{"compound": "CaYTe2", "space_group": "P6_3/mmc", "method": "r²SCAN+rVV10", "remark": "the crystal is unstable", "energy to give off solid Te [eV per Te atom]": 2.35}